| compound | space group | case | method | remark | result |
|---|---|---|---|---|---|
| Ru(0001)-p(2×2)-O (θ = 1/4, hcp sites) | - | surface Ru atom (bonded to O and 9 Ru, and to 2 C of the adsorbate; 1.1 Å below the adsorbate-free surface's top heavy atom) beside intact adsorbed C2H2, surface coverage 0.99 nm⁻² | r2SCAN on r2SCAN+rVV10 geometries | - | Bader effective charge of ruthenium in the ground state 0.36 e; Bader charge on core-ionised Ru, counting the hole's positive charge 0.02 e |
| amorphous SiO<sub>2</sub> film with Ru(0001) top and bottom electrodes and 1.1 × 10¹⁴ cm⁻² of extra oxygen | - | Ru atom (bonded to 1 O at 1.93 Å and 9 Ru at 2.55 to 2.77 Å; bonded to the added O; 4.1 Å into the electrode from the electrode's other outer plane) at interstitial O (3.5 Å into the electrode from the electrode's outer plane) in a stack | r²SCAN | one small model of the interface | Bader atomic charge Q<sub>B</sub>(Ru) in the electronic ground state 0.24 e |
| Ru_i in amorphous Sc<sub>2</sub>O<sub>3</sub> | - | q = 0, mean over supercells | r²SCAN | a learned potential made the glass | QTAIM charge of Ru at the start of migration 0.27 e; total magnetic moment in the initial state of migration 0.0 μB; distance from Ru to its nearest atom at the start of migration 2.08 Å; deformation energy of the glass, initial site of the hop 1.32 eV |
| Cu | Fm-3m | cleavage through a sheet of Ru on Cu sites in the (111) plane, 9.04 Ru per nm² or 1 per 2 primitive cells of the plane, neutral cell, cut between atomic planes 2.06 Å apart, with Ru in the crystal before cleaving | r²SCAN | - | net Bader charge of ruthenium -0.19 e; shortest Ru-Cu interatomic distance 2.527 Å; length increase ΔL perpendicular to the sheet 0.18 Å |